DFT results

ferroelectric o-phase (Pca21) HfO$_2$ (111) layer between two grounded Ru (0001) contacts, 6 cation planes thick, hcp Ru strained to fit the film, abrupt single-domain model, polarization counted from cubic fluorite, with 1/2 F added for each outermost cation at its top interface, polarized away from the top interface, planes counted from the interface that the polarization points away from | r²SCAN+rVV10 (remark: not checked against measurements) | out-of-plane polar cation-anion offset in cation plane 1 0.32 Å | out-of-plane polar cation-anion offset in cation plane 2 0.16 Å | out-of-plane polar cation-anion offset in cation plane 3 0.16 Å | out-of-plane polar cation-anion offset in cation plane 4 0.16 Å | out-of-plane polar cation-anion offset in cation plane 5 0.16 Å | out-of-plane polar cation-anion offset in cation plane 6 0.21 Å
a shorted capacitor of wurtzite Al0.67Sc0.33N (0001) on Pt(111) and under Au(111), 8 cation planes thick, ordered alloy with zigzag chains of the rarer cation, fcc Pt and fcc Au strained to fit the film, abrupt single-domain model, polarized away from the top interface, planes counted from the interface that the polarization points away from | r²SCAN+rVV10 (remark: not checked against measurements) | out-of-plane polar cation-anion offset in cation plane 1 0.43 Å | out-of-plane polar cation-anion offset in cation plane 2 0.49 Å | out-of-plane polar cation-anion offset in cation plane 3 0.50 Å | out-of-plane polar cation-anion offset in cation plane 4 0.50 Å | out-of-plane polar cation-anion offset in cation plane 5 0.49 Å | out-of-plane polar cation-anion offset in cation plane 6 0.49 Å
parallel-plate capacitor of wurtzite-type Al$_{0.67}$Sc$_{0.33}$N(0001) with both Mo(110) plates grounded, 8 cation planes thick, ordered alloy with zigzag chains of the rarer cation, bcc Mo strained to fit the film, abrupt single-domain model, polarized from bottom to top, with one N vacancy in the outermost layer at the bottom interface, one per 83 Å², neutral cell, planes counted from the interface that the polarization points away from | r²SCAN+rVV10 (remark: not checked against measurements) | out-of-plane polar cation-anion offset in cation plane 1 0.51 Å | out-of-plane polar cation-anion offset in cation plane 2 0.51 Å | out-of-plane polar cation-anion offset in cation plane 3 0.51 Å | out-of-plane polar cation-anion offset in cation plane 4 0.52 Å | out-of-plane polar cation-anion offset in cation plane 5 0.52 Å | out-of-plane polar cation-anion offset in cation plane 6 0.52 Å
parallel-plate capacitor of wurtzite-type Al$_{0.67}$Sc$_{0.33}$N(0001) with both Au(001) plates grounded, 8 cation planes thick, ordered alloy with zigzag chains of the rarer cation, fcc Au strained to fit the film, abrupt single-domain model, planes counted from the interface that the polarization points away from | r²SCAN+rVV10 (remark: not checked against measurements) | out-of-plane polar cation-anion offset in cation plane 1 0.41 Å | out-of-plane polar cation-anion offset in cation plane 2 0.47 Å | out-of-plane polar cation-anion offset in cation plane 3 0.48 Å | out-of-plane polar cation-anion offset in cation plane 4 0.48 Å | out-of-plane polar cation-anion offset in cation plane 5 0.48 Å | out-of-plane polar cation-anion offset in cation plane 6 0.47 Å
ferroelectric o-phase (Pca21) ZrO$_2$ (111) layer between two grounded Ru (0001) contacts, 6 cation planes thick, hcp Ru strained to fit the film, abrupt single-domain model, polarization counted from cubic fluorite, polarized from bottom to top, with one O vacancy just under cation plane 3 from the bottom (by its place in the cubic fluorite), on a site that is threefold in the bulk, one per 46 Å², neutral cell, planes counted from the interface that the polarization points away from | r²SCAN+rVV10 (remark: not checked against measurements) | out-of-plane polar cation-anion offset in cation plane 1 0.00 Å | out-of-plane polar cation-anion offset in cation plane 2 0.03 Å | out-of-plane polar cation-anion offset in cation plane 3 0.24 Å | out-of-plane polar cation-anion offset in cation plane 4 0.25 Å | out-of-plane polar cation-anion offset in cation plane 5 0.26 Å | out-of-plane polar cation-anion offset in cation plane 6 0.32 Å
short-circuited capacitor of tetragonal P4mm PbZr$_{0.5}$Ti$_{0.5}$O$_3$(001) with TiC(001) electrodes, 16 cation planes thick, ending in (Zr,Ti)O2 below and PbO above, ordered alloy, rock-salt TiC strained to fit the film, abrupt single-domain model, polarized away from the top interface, planes counted from the interface that the polarization points away from | r²SCAN+rVV10 (remark: not checked against measurements; the electrode is strained by up to 7.7%) | out-of-plane polar cation-anion offset in cation plane 1 0.42 Å | out-of-plane polar cation-anion offset in cation plane 2 0.28 Å | out-of-plane polar cation-anion offset in cation plane 3 0.40 Å | out-of-plane polar cation-anion offset in cation plane 4 0.30 Å | out-of-plane polar cation-anion offset in cation plane 5 0.39 Å | out-of-plane polar cation-anion offset in cation plane 6 0.30 Å
wurtzite ZnO(0001) film sandwiched between Ta-terminated TaC(111) electrodes under short-circuit conditions, 8 cation planes thick, rock-salt TaC strained to fit the film, single domain, planes counted from the interface that the polarization points away from | r²SCAN+rVV10 (remark: not checked against measurements; an interface reacted) | out-of-plane polar cation-anion offset in cation plane 1 0.65 Å | out-of-plane polar cation-anion offset in cation plane 2 0.68 Å | out-of-plane polar cation-anion offset in cation plane 3 0.66 Å | out-of-plane polar cation-anion offset in cation plane 4 0.65 Å | out-of-plane polar cation-anion offset in cation plane 5 0.64 Å | out-of-plane polar cation-anion offset in cation plane 6 0.64 Å
a shorted capacitor of tetragonal (P4mm) KNbO3 (001) between SrO-ended SrNbO3(001) electrodes, 17 cation planes thick, ending in NbO2, cubic perovskite SrNbO3 strained to fit the film, started as one domain, polarity named as it started, planes counted from the interface that the polarization points away from | r²SCAN+rVV10 (remark: not checked against measurements; the film split into two opposed domains, so its polarization and field are only means) | out-of-plane polar cation-anion offset in cation plane 1 0.26 Å | out-of-plane polar cation-anion offset in cation plane 2 0.21 Å | out-of-plane polar cation-anion offset in cation plane 3 0.20 Å | out-of-plane polar cation-anion offset in cation plane 4 0.11 Å | out-of-plane polar cation-anion offset in cation plane 5 0.16 Å | out-of-plane polar cation-anion offset in cation plane 6 0.09 Å
wurtzite Al$_{0.67}$Sc$_{0.33}$N(0001) film sandwiched between Ti-terminated TiN(111) electrodes under short-circuit conditions, 8 cation planes thick, ordered alloy with zigzag chains of the rarer cation, rock-salt TiN strained to fit the film, single domain, with Al in place of the metal of the electrode's first plane at its top interface, polarized away from the top interface, planes counted from the interface that the polarization points away from | r²SCAN+rVV10 (remark: not checked against measurements; the electrode is strained by up to 5.6%; an interface reacted) | out-of-plane polar cation-anion offset in cation plane 1 1.19 Å | out-of-plane polar cation-anion offset in cation plane 2 0.57 Å | out-of-plane polar cation-anion offset in cation plane 3 0.53 Å | out-of-plane polar cation-anion offset in cation plane 4 0.53 Å | out-of-plane polar cation-anion offset in cation plane 5 0.54 Å | out-of-plane polar cation-anion offset in cation plane 6 0.53 Å